crystal  case  functional  remark  result
hexagonal GeO$_2$  vacancy–H defect pair ($\mathrm{Va_{Ge}}$–$\mathrm{H_{i}}$), charge 0, spin 1/2, about C1 symmetry, nucleus: O with 1 O at 1.45 Å and 1 Ge at 1.81 Å, part of the defect, 2.93 Å from the atom with the most spin  PBEsol on HSE06 geometries  -  isotropic ¹⁷O hyperfine coupling a -0.60 MHz; axial ¹⁷O hyperfine coupling b (A∥ = a + 2b) -6.14 MHz; quadrupole coupling eQVzz/h of ¹⁷O -17.4 MHz; net spin on the atom (in its Voronoi cell) 0.033 electrons
amorphous In-Ga-O with In:Ga = 1:5  O atom (of a hydroxyl; neighbours Ga at 2.00 Å (which has 5 O), In at 2.17 Å (6 O), In at 2.43 Å (5 O); H at 0.981 Å; 0.98 Å from the defect) at an O vacancy holding two H (charge +2; as one H on metal and a hydroxyl; the missing O was bonded to 3 Ga; nearest metals Ga at 1.9 Å, Ga at 2.2 Å, Ga at 2.3 Å, In at 3.5 Å and Ga at 3.7 Å)  r²SCAN ΔSCF  a learned potential made the glass; without the cell's charged background, about 0.2 eV higher per unit of positive charge  core-level O 1s binding-energy shift (relative to its element's mean in the defect-free film) 1.37 eV
amorphous In-Ga oxide (In:Ga = 1:2)  O atom (bonded to 1 In and 2 Ga; 3.09 Å from the defect) at an O vacancy holding one H (charge -1; as H on metal; the missing O was bonded to 2 In and 1 Ga; nearest metals In at 1.6 Å, Ga at 1.8 Å, In at 2.5 Å, Ga at 3.1 Å and Ga at 3.3 Å)  r2SCAN meta-GGA  such values missed their lab check; a learned potential made the glass; metals trap two of the electrons, and in HSE06 such forms are almost never as stable as charge +1  quadrupole coupling C_Q of ¹⁷O 4.42 MHz; field-gradient asymmetry η 0.76
non-crystalline CaMgSi$_2$O$_6$  one Ar atom, at one cell's bottleneck, in a ring of 1 Ca, 2 Mg, 3 Si and 6 O atoms, centred 1.12 Å from the nearest atom of the undisturbed glass, closest contact Ar to O 2.60 Å  rev-vdW-DF2 on r²SCAN+rVV10 geometries  not checked against measurements; a learned potential made the glass; bonds of the glass change  barrier to permeation (highest point of the easiest path through the glass, relative to the free gas) 2.18 eV; barrier to diffusion (highest point of the easiest path through the glass, relative to the lowest site) 1.40 eV